Computed values

[r²SCAN] monoclinic P21/c phase of Hf0.5Zr0.5O2 with 1.56% uncompensated vacancies on the O sublattice, +2% biaxial strain relative to the polar phase's (111) plane, lowest-energy orientation for this phase, one Hf16Zr16O63 SQS cell (remark: not checked against measurements): shortest axis of the pseudocubic unit cell = 4.964 Å, length of the middle pseudocubic axis = 5.122 Å, length of the longest pseudocubic cell edge = 5.332 Å
[PBEsol] Hf0.5Zr0.5O2 in the tetragonal P42/nmc structure with Ca replacing 3.12% of the cations, charge-balanced by vacancies on 1.56% of the O sites, -2% biaxial strain relative to the polar phase's (111) plane, lowest-energy orientation for this phase, one Zr16Hf15CaO63 SQS cell (remark: not checked against measurements; the tetragonal cell is distorted, and is tetragonal only on average): shortest axis of the pseudocubic unit cell = 5.079 Å, length of the middle pseudocubic axis = 5.093 Å, length of the longest pseudocubic cell edge = 5.121 Å
[r2SCAN+rVV10] (Sc, F)-codoped Hf0.5Zr0.5O2 in the antipolar Pbca structure (6.25% cation and 3.12% anion substitution, respectively), 0 GPa, Hf15Zr15Sc2O62F2 quasirandom supercell, single configuration (remark: not checked against measurements): shortest axis of the pseudocubic unit cell = 5.011 Å, length of the middle pseudocubic axis = 5.071 Å, length of the longest pseudocubic cell edge = 5.236 Å
[LDA] ZrO2:Y (12.5 cat%) in the monoclinic P21/c phase with compensating V_O on 3.12% of sites, 0 GPa, Zr28Y4O62 quasirandom supercell, single configuration: shortest axis of the pseudocubic unit cell = 5.134 Å, length of the middle pseudocubic axis = 5.187 Å, length of the longest pseudocubic cell edge = 5.274 Å
[r2SCAN+rVV10] monoclinic P21/c ZrO2 with 6.25% Sn substitution on the cation sublattice and 3.12% uncompensated vacancies on the O sublattice, 0 GPa, Zr30Sn2O62 quasirandom supercell, single configuration (remark: not checked against measurements): shortest axis of the pseudocubic unit cell = 5.093 Å, length of the middle pseudocubic axis = 5.243 Å, length of the longest pseudocubic cell edge = 5.281 Å
[LDA] tetragonal (P42/nmc) ZrO2 co-doped with La on 6.25% and Ge on 3.12% of the cation sites, with compensating vacancies on 1.56% of the O sites, 0 GPa, Zr29La2GeO63 quasirandom supercell, single configuration (remark: not checked against measurements): shortest axis of the pseudocubic unit cell = 5.071 Å, length of the middle pseudocubic axis = 5.076 Å, length of the longest pseudocubic cell edge = 5.126 Å
[r2SCAN+rVV10] tetragonal (P42/nmc) HfO2 co-doped with La on 6.25% and Al on 6.25% of the cation sites, with compensating vacancies on 3.12% of the O sites, 0 GPa, Hf28La2Al2O62 quasirandom supercell, single configuration (remark: not checked against measurements; the tetragonal cell is distorted, and is tetragonal only on average): shortest axis of the pseudocubic unit cell = 5.078 Å, length of the middle pseudocubic axis = 5.089 Å, length of the longest pseudocubic cell edge = 5.144 Å
[PBEsol] Ba-substituted Pbca ZrO2 (antipolar orthorhombic), Ba/(all cations) = 3.12%, compensating O vacancy site fraction = 1.56%, -2% biaxial strain relative to the polar phase's (111) plane, lowest-energy orientation for this phase, one Zr31BaO63 SQS cell (remark: not checked against measurements): shortest axis of the pseudocubic unit cell = 5.000 Å, length of the middle pseudocubic axis = 5.073 Å, length of the longest pseudocubic cell edge = 5.230 Å
[r²SCAN] ZrO2 in the tetragonal P42/nmc structure with Li replacing 6.25% of the cations, charge-balanced by vacancies on 4.69% of the O sites, 0 GPa, Zr30Li2O61 quasirandom supercell, single configuration (remark: not checked against measurements; the tetragonal cell has distorted in this method): shortest axis of the pseudocubic unit cell = 5.106 Å, length of the middle pseudocubic axis = 5.111 Å, length of the longest pseudocubic cell edge = 5.166 Å
[r²SCAN] monoclinic (P21/c) ZrO2 with N on 6.25% of the anion sites and compensating vacancies on 3.12% of the O sites, stress-free, Zr32O58N4 cell (remark: not checked against measurements): shortest axis of the pseudocubic unit cell = 5.175 Å, length of the middle pseudocubic axis = 5.219 Å, length of the longest pseudocubic cell edge = 5.340 Å
[PBEsol] ZrO2:Al (6.25 cat%) in the monoclinic P21/c phase with compensating V_O on 1.56% of sites, -3% biaxial strain relative to the polar phase's (001) plane, lowest-energy orientation for this phase, one Zr30Al2O63 SQS cell (remark: not checked against measurements): shortest axis of the pseudocubic unit cell = 4.882 Å, length of the middle pseudocubic axis = 5.083 Å, length of the longest pseudocubic cell edge = 5.411 Å
[PBEsol] ZrO2:Sm (18.8 cat%) in the monoclinic P21/c phase with compensating V_O on 4.69% of sites, 0 GPa, Zr26Sm6O61 quasirandom supercell, single configuration (remark: not checked against measurements): shortest axis of the pseudocubic unit cell = 5.220 Å, length of the middle pseudocubic axis = 5.243 Å, length of the longest pseudocubic cell edge = 5.351 Å
[r²SCAN] tetragonal (P42/nmc) ZrO2, clamped to the polar phase's (001) plane at +1% biaxial strain, in its own lowest orientation (remark: not checked against measurements): shortest axis of the pseudocubic unit cell = 5.070 Å, length of the middle pseudocubic axis = 5.123 Å, length of the longest pseudocubic cell edge = 5.339 Å
[PBEsol] ZrO2 in the tetragonal P42/nmc phase with 6.25% cerium substitution on the cation sublattice, +3% biaxial strain relative to the polar phase's (111) plane, lowest-energy orientation for this phase, one Zr30Ce2O64 SQS cell (remark: not checked against measurements; the tetragonal cell is distorted, and is tetragonal only on average): shortest axis of the pseudocubic unit cell = 5.127 Å, length of the middle pseudocubic axis = 5.167 Å, length of the longest pseudocubic cell edge = 5.268 Å
[r2SCAN+rVV10] ZrO2:La (18.8 cat%) in the monoclinic P21/c phase with compensating V_O on 4.69% of sites, 0 GPa, Zr26La6O61 quasirandom supercell, single configuration (remark: not checked against measurements): shortest axis of the pseudocubic unit cell = 5.235 Å, length of the middle pseudocubic axis = 5.300 Å, length of the longest pseudocubic cell edge = 5.369 Å
[PBEsol] monoclinic P21/c HfO2 doped with 6.25% Si on the cation sites, +1% biaxial strain relative to the polar phase's (111) plane, lowest-energy orientation for this phase, one Hf30Si2O64 SQS cell (remark: not checked against measurements; the monoclinic phase is strongly distorted): shortest axis of the pseudocubic unit cell = 5.032 Å, length of the middle pseudocubic axis = 5.147 Å, length of the longest pseudocubic cell edge = 5.388 Å
[r2SCAN+rVV10] Lu-substituted Pbca HfO2 (antipolar orthorhombic), Lu/(all cations) = 12.5%, compensating O vacancy site fraction = 3.12%, 0 GPa, Hf28Lu4O62 quasirandom supercell, single configuration (remark: not checked against measurements): shortest axis of the pseudocubic unit cell = 5.028 Å, length of the middle pseudocubic axis = 5.096 Å, length of the longest pseudocubic cell edge = 5.232 Å
[r2SCAN+rVV10] Hf0.5Zr0.5O2 in the tetragonal P42/nmc structure with Lu replacing 6.25% of the cations, charge-balanced by vacancies on 1.56% of the O sites, +2% biaxial strain relative to the polar phase's (111) plane, lowest-energy orientation for this phase, one Hf15Zr15Lu2O63 SQS cell (remark: not checked against measurements; the tetragonal cell is distorted, and is tetragonal only on average): shortest axis of the pseudocubic unit cell = 5.116 Å, length of the middle pseudocubic axis = 5.121 Å, length of the longest pseudocubic cell edge = 5.206 Å
[LDA] Al-substituted Pbca HfO2 (antipolar orthorhombic), Al/(all cations) = 6.25%, compensating O vacancy site fraction = 1.56%, +2% biaxial strain relative to the polar phase's (111) plane, lowest-energy orientation for this phase, one Hf30Al2O63 SQS cell (remark: not checked against measurements): shortest axis of the pseudocubic unit cell = 4.993 Å, length of the middle pseudocubic axis = 5.008 Å, length of the longest pseudocubic cell edge = 5.189 Å
[HSE06] Hf0.5Zr0.5O2:Fe (6.25 cat%) in the monoclinic P21/c phase with compensating V_O on 1.56% of sites, 0 GPa, Hf15Zr15Fe2O63 quasirandom supercell, single configuration (remark: not checked against measurements): shortest axis of the pseudocubic unit cell = 5.136 Å, length of the middle pseudocubic axis = 5.165 Å, length of the longest pseudocubic cell edge = 5.307 Å
[r²SCAN] Sr-substituted Pbca HfO2 (antipolar orthorhombic), Sr/(all cations) = 3.12%, compensating O vacancy site fraction = 1.56%, +3% biaxial strain relative to the polar phase's (001) plane, lowest-energy orientation for this phase, one Hf31SrO63 SQS cell (remark: not checked against measurements): shortest axis of the pseudocubic unit cell = 4.907 Å, length of the middle pseudocubic axis = 5.186 Å, length of the longest pseudocubic cell edge = 5.417 Å
[r²SCAN] monoclinic (P21/c) HfO2 with Sn on 6.25% of the cation sites and uncompensated vacancies on 1.56% of the O sites, stress-free, one quasi-random Hf30Sn2O63 cell (remark: not checked against measurements): shortest axis of the pseudocubic unit cell = 5.105 Å, length of the middle pseudocubic axis = 5.177 Å, length of the longest pseudocubic cell edge = 5.304 Å
[PBEsol] Ni-substituted Pbca ZrO2 (antipolar orthorhombic), Ni/(all cations) = 6.25%, compensating O vacancy site fraction = 3.12%, 0 GPa, Zr30Ni2O62 quasirandom supercell, single configuration (remark: not checked against measurements): shortest axis of the pseudocubic unit cell = 5.014 Å, length of the middle pseudocubic axis = 5.085 Å, length of the longest pseudocubic cell edge = 5.225 Å
[r2SCAN+rVV10] antipolar orthorhombic (Pbca) ZrO2 with Y on 6.25% of the cation sites and compensating vacancies on 1.56% of the O sites, with the dopants filling adjacent cation planes in turn, normal to the polar phase's c axis, relaxed lattice, Zr30Y2O63 simulation cell: shortest axis of the pseudocubic unit cell = 5.050 Å, length of the middle pseudocubic axis = 5.110 Å, length of the longest pseudocubic cell edge = 5.268 Å
[r2SCAN+rVV10] Hf0.5Zr0.5O2 in the tetragonal P42/nmc structure with Pb replacing 6.25% of the cations, charge-balanced by vacancies on 3.12% of the O sites, 0 GPa, Hf15Zr15Pb2O62 quasirandom supercell, single configuration (remark: not checked against measurements; the tetragonal cell is distorted, and is tetragonal only on average): shortest axis of the pseudocubic unit cell = 5.116 Å, length of the middle pseudocubic axis = 5.125 Å, length of the longest pseudocubic cell edge = 5.178 Å
[LDA] Hf0.5Zr0.5O2:Mg (3.12 cat%) in the monoclinic P21/c phase with compensating V_O on 1.56% of sites, -1% biaxial strain relative to the polar phase's (001) plane, lowest-energy orientation for this phase, one Zr16Hf15MgO63 SQS cell (remark: not checked against measurements): shortest axis of the pseudocubic unit cell = 4.946 Å, length of the middle pseudocubic axis = 5.136 Å, length of the longest pseudocubic cell edge = 5.267 Å
[LDA] monoclinic P21/c HfO2 with 3.12% Sn substitution on the cation sublattice and 1.56% uncompensated vacancies on the O sublattice, 0 GPa, Hf31SnO63 quasirandom supercell, single configuration (remark: not checked against measurements): shortest axis of the pseudocubic unit cell = 5.037 Å, length of the middle pseudocubic axis = 5.149 Å, length of the longest pseudocubic cell edge = 5.213 Å
[LDA] polar orthorhombic (Pca21) ZrO2 with Ge on 6.25% of the cation sites, clamped to the polar phase's (001) plane at 0% biaxial strain, in its own lowest orientation, one quasi-random Zr30Ge2O64 cell (remark: not checked against measurements): shortest axis of the pseudocubic unit cell = 4.998 Å, length of the middle pseudocubic axis = 5.019 Å, length of the longest pseudocubic cell edge = 5.228 Å
[r²SCAN] Hf0.5Zr0.5O2 in the tetragonal P42/nmc structure with Zn replacing 3.12% of the cations, charge-balanced by vacancies on 1.56% of the O sites, 0 GPa, Zr16Hf15ZnO63 quasirandom supercell, single configuration (remark: not checked against measurements): shortest axis of the pseudocubic unit cell = 5.082 Å, length of the middle pseudocubic axis = 5.082 Å, length of the longest pseudocubic cell edge = 5.207 Å
[r2SCAN+rVV10] ZrO2 in the tetragonal P42/nmc phase with 6.25% titanium substitution on the cation sublattice, +3% biaxial strain relative to the polar phase's (111) plane, lowest-energy orientation for this phase, one Zr30Ti2O64 SQS cell (remark: not checked against measurements; the tetragonal cell is distorted, and is tetragonal only on average): shortest axis of the pseudocubic unit cell = 5.098 Å, length of the middle pseudocubic axis = 5.123 Å, length of the longest pseudocubic cell edge = 5.278 Å
[r²SCAN] antipolar orthorhombic (Pbca) HfO2, clamped to the polar phase's (111) plane at -1% biaxial strain, in its own lowest orientation (remark: not checked against measurements): shortest axis of the pseudocubic unit cell = 4.994 Å, length of the middle pseudocubic axis = 5.044 Å, length of the longest pseudocubic cell edge = 5.215 Å
[LDA] Gd-substituted Pbca Hf0.5Zr0.5O2 (antipolar orthorhombic), Gd/(all cations) = 6.25%, compensating O vacancy site fraction = 1.56%, -2% biaxial strain relative to the polar phase's (001) plane, lowest-energy orientation for this phase, one Hf15Zr15Gd2O63 SQS cell (remark: not checked against measurements): shortest axis of the pseudocubic unit cell = 4.915 Å, length of the middle pseudocubic axis = 5.109 Å, length of the longest pseudocubic cell edge = 5.220 Å